formula; symmetry; functional; N(E) within ~0.2 eV of E_F [states/eV per atom]
orthorhombic nickel monogermanide; Pnma; r2SCAN; 0.270